DFT results

Compound	Symmetry	Theory	Result
InAlS<sub>3</sub>	No. 155	r2SCAN+D4	hole eff. mass (directional harmonic avg.) 0.674 m_e
Sn<sub>2</sub>S<sub>3</sub>Se	No. 166	DFT (PBEsol)	hole eff. mass (directional harmonic avg.) 0.662 m_e; G<sub>VRH</sub> 25.54 GPa; Young's modulus E in the Hill approximation 63.06 GPa; single-crystal elastic constant C11 74.67 GPa; single-crystal elastic constant C12 21.52 GPa; single-crystal elastic constant C13 19.51 GPa